{"compound": "•N≡Ga3 dangling bond with an added H, near the interface of HfO₂ on GaN(0001)", "system": "1.2 Å deep in GaN, interface 2, N-face (0001̄) GaN/HfO₂", "method": "HSE06 hybrid DFT", "remark": "one site in one model; shallow levels aren't counted; a lower structure may be missing", "equilibrium defect charge state across the full band gap of GaN [e]": 0.00}